Computed values

Bi₅SbSeTe₈, ultrathin sheet, +1% in-plane biaxial strain by revPBE+D3(BJ) → conduction band minimum below the vacuum level 4.6 eV
rhombohedral Li₄PdCdAl₂ in R3m by PET-OMAD-S (machine-learned potential) (remark: without LO-TO splitting) → highest phonon wavenumber at q = 0 (without LO–TO splitting) 409 cm⁻¹